amorphous oxide of In and Zn in the atomic ratio 5:1, O atom (bonded to 3 In; 3.72 Å from the defect) at interstitial H (charge +1; as a hydroxyl; nearest metals In at 2.4 Å, In at 2.6 Å, Zn at 2.8 Å, In at 2.8 Å and In at 2.8 Å)
functional: DFT (r2SCAN)
remark: such values missed their lab check; a learned potential made the glass
¹⁷O quadrupolar coupling constant C_Q: 4.95 MHz
EFG tensor asymmetry: 0.78

clean Ta(110), C atom (bonded to O and 2 C, and to Ta of the surface) of intact adsorbed acetylacetone (enol), coverage 0.81 × 10¹⁴ cm⁻²
functional: r2SCAN ΔSCF on r2SCAN+rVV10 geometries
remark: its lab check passed, but had no case like this
C 1s core-level binding energy (CLBE, Fermi-level reference, aligned to one measured peak): 285.52 eV

diamond cubic Si [Fd-3m], Ga on Si's site next to S on Si's site, charge 0, spin 1/2, about C3v symmetry, nucleus: S with 3 Si at 2.39 to 2.40 Å and 1 Ga at 2.59 Å, part of the defect, 2.39 Å from the atom with the most spin
functional: r2SCAN on HSE06 geometries
remark: probably depends on the cell's size; the isotropic part lacks core polarization
isotropic ³³S hyperfine constant: 224 MHz
³³S axial hyperfine coupling constant b (where A∥ = a + 2b): 2.90 MHz

monoclinic ZrO2 [P21/c], Pd on Zr's site, charge -3, spin 1/2, about C1 symmetry
functional: r2SCAN on HSE06 geometries
spin population summed over all O atoms: 0.23 electrons
spin population summed over all Pd atoms: 0.73 electrons
spin population summed over all Zr atoms: 0.04 electrons

TiSi$_2$ [Cmcm, #63], freestanding 1.07 nm (001) film, number of atomic layers N = 6
functional: RPBE on rescaled r2SCAN geometries
g(E$_F$), electronic density of states per atom at the Fermi level: 0.307 states/(eV atom)

amorphous In-Ga-Zn-O (In:Ga:Zn = 2:1:3), O atom (bonded to 1 In and 3 Zn; 3.31 Å from the defect) at an O vacancy (charge 0; the missing O was bonded to 1 In, 1 Ga and 1 Zn; nearest metals Ga at 1.7 Å, Zn at 1.7 Å, In at 2.2 Å, In at 3.0 Å and Zn at 3.3 Å)
functional: LAK on r2SCAN geometries
remark: such values missed their lab check; a learned potential made the glass
¹⁷O quadrupolar coupling constant C_Q: -1.46 MHz

an extra Na atom in amorphous Ir45Ta55, relaxed from the largest voids, mean over sites
functional: DFT (r2SCAN)
remark: this method missed its lab check; a learned potential made the glass; single hops understate the barrier to diffusion
single-hop diffusion barrier, easiest hop: 1.55 eV

subsurface interstitial H under the Al/Ru-terminated RuAl(110) surface, 1.3 H atoms/nm², most stable site up to 2.15 Å deep
functional: rev-vdW-DF2
frozen-host frequency of the lowest-lying of the three vibrational modes of the hydrogen atom: 769 cm⁻¹
intermediate frequency among the three frozen-host vibrational modes of the hydrogen atom: 1122 cm⁻¹
highest of the three H normal-mode frequencies in a rigid host: 1330 cm⁻¹